Calculated properties

crystal; case; method; remark; result
bare W(110) surface; "reaction C6H6N* + NH3 → aniline + NH2* at a full inhibitor layer of aniline (bound by aniline → C6H6N* + ½ H2; 2.7 per nm²), A = 1.48 nm², P = 10 Pa"; transition-state theory on r²SCAN+rVV10; "this method missed its lab check on layers' densities and losses; includes a rearrangement of the surface; the loss may only thin the layer"; "log10 of the net turnover frequency in s⁻¹ at 150 °C, neglecting competing reactions -13.1; log10 of the net turnover frequency in s⁻¹ at 250 °C, neglecting competing reactions -9.2; log10 of the net turnover frequency in s⁻¹ at 350 °C, neglecting competing reactions -6.5; log10 of the net turnover frequency in s⁻¹ at 450 °C, neglecting competing reactions -4.6"
amorphous SiO2 with 4.1×10¹⁴ OH/cm²; "triisobutylaluminium adsorbed on a full inhibitor layer of (dimethylamino)trimethylsilane (bound by SiMe3(NMe2) + H* → SiC3H9* + C2H7N; 2.8 per nm²), less one molecule per cell,, 1.45 nm² supercell"; transition-state theory on HSE06-D3(BJ)//r²SCAN+rVV10; "not checked against measurements; one patch of a glass that a learned potential made; the slab has a lower form; with estimated vibrations"; "Arrhenius activation energy Ea,des for desorption of the intact molecule, T = 250 °C 1.06 eV; log10(k_des/s⁻¹) for molecular desorption at 150 °C 8.2; log10(k_des/s⁻¹) for molecular desorption at 250 °C 10.7; log10(k_des/s⁻¹) for molecular desorption at 350 °C 12.3"
bare TiN(100); "TiI4 adsorbed on a full inhibitor layer of butanethiol (bound by BuSH → C4H9S* + ½ H2; 5.6 per nm²), less one molecule per cell,, 1.78 nm² cell"; r²SCAN+rVV10; the reference layer relaxed to a lower form; "d(I_mol···H_inh), shortest 3.13 Å; sum of the Bader net atomic charges over the adsorbed molecule -0.17 e"
amorphous HfO2 with 6.7×10¹⁴ OH/cm²; reaction SiH3Cl → SiH3* + Cl*, 1.19 nm² supercell; HSE06-D3(BJ)//r²SCAN+rVV10; "r2SCAN+rVV10 missed its lab check on barriers; a lower path may exist; an adduct forms first, over the path's highest saddle; one patch of a glass that a learned potential made"; "activation energy from the adsorbed state 0.11 eV; transition-state energy (relative to the separated reactants, after an earlier step) -0.71 eV; transition-state energy of an earlier step on adsorption (relative to the separated reactants) -0.46 eV"
bare Mo(110) surface; "reaction C5H14NSi* → CH2* + C4H12NSi* at a full inhibitor layer of (dimethylamino)trimethylsilane (bound by SiMe3(NMe2) → SiC5H14N* + ½ H2; 2.0 per nm²), 1.54 nm² supercell"; r²SCAN+rVV10; "this method missed its lab check on layers' densities and losses; the products may lie far above their lowest places"; energy change of reaction, with the products still adsorbed -0.34 eV
bare Cu(111); bis(acetylacetonato)dicarbonylruthenium adsorbed, 1.48 nm² cell; transition-state theory on r²SCAN+rVV10; the adsorbed molecule has a nearly broken bond; "Arrhenius activation energy Ea,des for desorption of the intact molecule, T = 250 °C 1.87 eV; log10 of the prefactor of molecular desorption in s⁻¹ at 250 °C 18.5; log10(k_des/s⁻¹) for molecular desorption at 150 °C -3.9; log10(k_des/s⁻¹) for molecular desorption at 250 °C 0.4; log10(k_des/s⁻¹) for molecular desorption at 350 °C 3.3; log10(k_des/s⁻¹) for molecular desorption at 450 °C 5.4"
bare Ru(0001) surface; reaction Co(CO)3(NO) → Co(CO)3* + NO*, 1.01 nm² supercell; rev-vdW-DF2//r²SCAN+rVV10; not checked against measurements; ΔE, separated reactants → adsorbed products -3.67 eV
clean amorphous Al2O3; reaction Ru(tmm)(CO)3 → Ru(tmm)(CO)2* + CO (Ru(tmm)(CO)3 = tricarbonyl(trimethylenemethane)ruthenium), 1.11 nm² supercell; r²SCAN+rVV10; "this method missed its lab check on barriers; one patch of a glass that a learned potential made"; apparent activation energy relative to the separated reactants 0.02 eV
amorphous MoO3 with 4.1 OH per nm² (a model of molybdenum's native oxide); "reaction O-H* + MoCl5 → O-MoCl4* + HCl at a full inhibitor layer of bis(dimethylamino)dimethylsilane (bound by SiMe2(NMe2)2 + H* → SiC4H12N* + C2H7N; 2.0 per nm²), 1.46 nm² cell, gas at 10 Pa"; transition-state theory on optB88-vdW//r²SCAN+rVV10; "not checked against measurements; a structure isn't fully relaxed; from a constrained structure, not a true saddle; its electronic state is in doubt; one patch of a glass that a learned potential made; with estimated vibrations"; "log10 of the net turnover frequency in s⁻¹ at 250 °C, neglecting competing reactions 2.5; log10 of the net turnover frequency in s⁻¹ at 400 °C, neglecting competing reactions 1.8; log10 of the net turnover frequency in s⁻¹ at 550 °C, neglecting competing reactions 1.5"
wurtzite-structure (B4) CoO(0001) with 5.7 bridging OH per nm², standing in for the native oxide of cobalt; "reaction O-H* + Hf(NMe2)4 → O-Hf(NMe2)3* + HNMe2 (Hf(NMe2)4 = tetrakis(dimethylamido)hafnium) at a full inhibitor layer of bis(dimethylamino)dimethylsilane (bound by SiMe2(NMe2)2 + H* → SiC4H12N* + C2H7N; 2.8 per nm²), less one molecule per cell,, A = 1.40 nm², P = 10 Pa"; transition-state theory on HSE06-D3(BJ)//r²SCAN+rVV10; "not checked against measurements; from a constrained structure, not a true saddle; with estimated vibrations"; "Arrhenius activation energy of the reaction from the adsorbed state at 250 °C 0.64 eV; log10 of the first-order rate constant for reaction of the adsorbed species, in s⁻¹, at 250 °C 3.7; lg(k_rev/s⁻¹), T = 250 °C 12.1; log10 of the reaction probability per surface collision at 250 °C -8.3"
bare WC(0001) with an outermost W layer; reaction MoO2Cl2 → MoOCl* + O* + Cl* (in which further bonds part too), 0.88 nm² supercell; RPBE//r²SCAN+rVV10; "r2SCAN+rVV10 missed its lab check on barriers; a lower path may exist; a structure isn't fully relaxed; other bonds change too"; apparent activation energy relative to the separated reactants -1.03 eV
bare CoSi2(111), ending in a Si-Co-Si trilayer; "reaction MoCl5 → MoCl4* + Cl* at a full inhibitor layer of aniline (bound by aniline → C6H6N* + H*; 3.6 per nm²), 1.10 nm² cell"; rev-vdW-DF2//r²SCAN+rVV10; "not checked against measurements; an unconfirmed saddle; the adsorbed precursor is ionized, so this holds only at about one per cell"; activation energy from the adsorbed state 0.52 eV